Simulation summary

Bi3SbV4O16 (P2, no. 3) by DFT-r2SCAN => a-axis length 5.016 Å, lattice constant b 12.00 Å, cell length c 5.298 Å, crystal density 6.292 g/cm^3, nearest-neighbor distance averaged over all atoms 1.818 Å, β (conventional cell) 90.19 degrees
Mo3CAs (Cmcm, no. 63) by PET-OMAD-S (machine-learned potential) => formation energy from the elements -0.15 eV/atom
YCuGa (C2/m, no. 12) by DFT-HSE06 => formation energy from the elements -0.57 eV/atom
Na2ScSbSe4 (P2/m, no. 10) by DFT-r2SCAN => calculated energy band gap 1.53 eV
Pd2AuCuSn4 (P-3m1, no. 164) by DFT-HSE06 => lowest zone-center optical phonon frequency (negative if imaginary) 58.85 cm-1
Ti3Cr2 (I4/mmm, no. 139) by SevenNet-l3i5 (machine-learned potential) => Voigt–Reuss–Hill shear modulus 14.02 GPa, VRH-averaged elastic modulus E 40.86 GPa, elastic modulus C11 214.1 GPa, elastic modulus C12 127.5 GPa, elastic modulus C13 125.6 GPa, elastic modulus C33 237.5 GPa
C6H12N3OP (R3m, no. 160), at 8 GPa by MS1 => conduction-band effective mass 0.93 m0
ZnRhF6 (R-3) by AM05 (remark: doubtful: it includes the strain energy of another functional's geometry) => formation energy from the elements -1.76 eV/atom
Na2MgSiS4 (I-42m, no. 121) by DFT-HSE06 => calculated Eg (direct) 4.606 eV, hole effective mass (harmonic mean over directions) 0.979 m0
IrRhSi2 (P21/m), +0.5% biaxial strain in the (010) plane by DFT-PBEsol => volume per atom 13.8 Å³ per atom
ordered Zr0.5Hf0.5S1.75Se0.25 (Cm, no. 8), at 4 GPa by DFT-HSE06 => calculated energy band gap 0.86 eV
Y5NiSe4 (I4/m, no. 87) by WC => volume per atom 22.8 Å³ per atom
lithium aluminum diselenide (I-42d, no. 122) by PET-OMAD-S (machine-learned potential) => volume per atom 22.9 Å³ per atom
defect chalcopyrite manganese selenogallate, +1% uniaxial strain along [001] by DFT-PBEsol => onset of the high-absorption region (α ≥ 10/μm) 2.213 eV, power reflection coefficient at 589 nm 33.03 %, real part of the complex refractive index at 589 nm 3.680, extinction coefficient k at 589 nm 0.282, real part of the complex refractive index at 193 nm 1.857, extinction coefficient k at 193 nm 2.000
ScAuIn5 (P4/mmm, no. 123), -1% uniaxial strain along [001] by WC => calculated energy band gap 0.00 eV
K3NaAu2Sb2 (Pm) by DFT-HSE06 (remark: doubtful: it includes the strain energy of another functional's geometry) => formation energy from the elements -0.53 eV/atom